compound	space group	case	experiment	theory	remark	result
CaBiSbO6 (0001)	P312, No. 149	-	-	r2SCAN+rVV10	-	depth of the valence band maximum below the vacuum level in semilocal DFT 6.14 eV; depth of the conduction band minimum below the vacuum level in semilocal DFT 3.97 eV
CrGe2	I4/mcm, No. 140	-	-	DFT (PBEsol)	-	theoretical density 7.64 g/cm3; energy above the lowest-energy combination of other phases 4 meV per atom; DOS at the Fermi level 0.48 per eV per atom
MgRu (001)	P4/nmm, No. 129	-	-	r2SCAN meta-GGA	-	γ_surf 0.67 J/m2
Hf2N3H2	R-3m	(0001) surface	-	r2SCAN+D4	-	E_vac − EF 2.05 eV
KBiO3	R-3	-	KBiO3 (phase not stated): band gap = 2.04 eV	DD-r2SCANH with spin-orbit coupling	-	computed energy gap 3.75 eV
CaAgN	I4/mmm, No. 139	-	-	r2SCAN meta-GGA	-	atomic volume 18.4 Å^3/atom
Na26Li2Mg24RhBi25	P2	-	-	r2SCAN+rVV10	-	atomic volume 28.0 Å^3/atom
La2O2Te	I4/mmm	-	-	HSEsol	-	magnetization M 0.00 μ_B/atom
ordered CsIn0.5Ga0.5F3	Fm-3m, No. 225	-	-	r2SCAN+rVV10	-	atomic volume 18.5 Å^3/atom
MgGa2SiP4	Pmn2_1, No. 31	-	-	the Wannier-Mott model (on r2SCAN's masses and permittivity)	by the Wannier-Mott model	computed exciton binding energy included in the optical gap 0.03 eV
Cd3BeO4	Pmn2_1, No. 31	-	-	HSE06 hybrid DFT	-	computed minimum direct energy gap 1.84 eV
WTeO6 (0001)	R-3, No. 148	-	-	r2SCAN meta-GGA	may be polar	γ_surf 1.36 J/m2
RhCu9Al8	P-3m1, No. 164	neutral copper vacancy (V_Cu)	-	r2SCAN meta-GGA	-	ΔM_tot per vacancy 0.00 μ_B
Ta2VTe2	I4/mmm	-	-	r2SCAN+rVV10	-	theoretical density 10.37 g/cm3; cohesive energy 5.58 eV atom⁻¹; DOS at the Fermi level 0.623 per eV per atom
ordered In0.5Ga0.5As (001)	P-42c, No. 112	-	-	r2SCAN+rVV10	-	γ_surf 0.95 J/m2
ordered Zr1.5Ti1.5W2Se4.5S5.5	P3, No. 143	-	-	r2SCAN+rVV10	-	theoretical density 5.62 g/cm3; cohesive energy 5.37 eV atom⁻¹